When tetragonal Cu5Co2(110) in I4/mmm (8.8-Å-thick slab) is calculated with GGA-PBEsol, the γ_surf is 2.12 J m⁻².
When the (100) surface of SrCoNiP2 in I-4m2 (7.6 Å film) is calculated with LDA (remark: doubtful: it includes the strain energy of another functional's geometry), the γ_surf is 1.20 J m⁻².
We ran PET-OMat-S (machine-learned potential) on tetragonal Al5AuRu4(110) in P4/mmm (8.6-Å-thick slab) and found that its γ_surf is 1.79 J m⁻².
When orthorhombic Ag5Se2S(100) in Imm2 (4.4-Å-thick slab) is calculated with LDA (remark: doubtful: it includes the strain energy of another functional's geometry), the γ_surf is 0.28 J m⁻².
We ran GGA-PBEsol on orthorhombic BiIn2Te(001) in Cmcm (9.2-Å-thick slab) and found that its γ_surf is 0.30 J m⁻².
We ran vdW-DF-cx on tetragonal NbTa2(100) in I4/mmm (6.6-Å-thick slab) (remark: doubtful: it includes the strain energy of another functional's geometry) and found that its γ_surf is 3.20 J m⁻².
We ran LDA on tetragonal IrLaSbO(101) in P4/nmm (7.6-Å-thick slab) (remark: doubtful: it includes the strain energy of another functional's geometry) and found that its γ_surf is 1.16 J m⁻².
When the (10-10) surface of Nb2Cu3Al in P63/mmc (4.3 Å film) is calculated with PET-OMat-S (machine-learned potential), the γ_surf is 1.95 J m⁻².
When cubic CrNaRb2F6(110) in Fm-3m (11.9-Å-thick slab) is calculated with r²SCAN, the γ_surf is 0.53 J m⁻².
We ran r²SCAN on monoclinic HgAg2SiS3Se(010) in Cm (7.9-Å-thick slab) and found that its γ_surf is 0.30 J m⁻².
When the (110) surface of WCr3 in Fm-3m (6.2 Å film) is calculated with GGA-PBEsol (remark: doubtful), the γ_surf is 3.55 J m⁻².
When the (110) surface of LiTaCoGa in F-43m (6.2 Å film) is calculated with MACE-MPA-0 (machine-learned potential), the γ_surf is 1.92 J m⁻².
We ran r2SCAN+SOC on tetragonal CuPd2Sc(100) in I4/mmm (6.0-Å-thick slab) and found that its γ_surf is 1.71 J m⁻².
We ran r²SCAN on Heusler Pd2MgSb(110) (9.1-Å-thick slab) and found that its γ_surf is 0.73 J m⁻².
We ran rev-vdW-DF2 on FeB-type HfSi(001) (10.4-Å-thick slab) (remark: doubtful: it includes the strain energy of another functional's geometry) and found that its γ_surf is 2.60 J m⁻².
We ran vdW-DF-cx on the (110) surface of ZrNiCuAl in F-43m (8.6 Å film) (remark: doubtful: it includes the strain energy of another functional's geometry) and found that its γ_surf is 2.10 J m⁻².